Simulation summary

Task: estimate the PBEsol on r2SCAN+rVV10 geometries result for a polar o-phase (Pca21) HfO2 (001) film with 6 layers of metal ions and vacuum on both sides (polar axis: c, cell area: 26 Å², NH3 uptake: 2 per face per cell, face labels: as-cut polarization) (remark: not checked against measurements; the film left that phase as it relaxed, and what it became depends on the search; sensitive to the arrangement of H).
Answer: vacuum level difference between the polar faces (positive minus negative) 0.01 eV